DFT results

Task: estimate the transition-state theory on r2SCAN+rVV10 result for MoF6 adsorbed on methylated amorphous SiO2 (a model of SiOCH), with 2.8 Si-CH3 and 1.4 OH per nm² (1.45 nm² cell, gas at 10 Pa) (remark: not checked against measurements; one patch of a glass that a learned potential made; the slab may have a lower form).
Answer: log10 of the equilibrium fractional coverage by the intact molecule, ignoring reactions (250 °C) -7.2